| formula | space group | case | functional | d_min(Li–Sb), q = -1 [Å] | Li off-site displacement, q = -1 [Å] | d_min(Li–Sb), q = -2 [Å] | Li off-site displacement, q = -2 [Å] |
|---|---|---|---|---|---|---|---|
| tetragonal GaAlSb2 | No. 115 | Li on the Al site, an ordered alloy | HSE06 | 2.59 | 0.01 | 2.58 | 0.02 |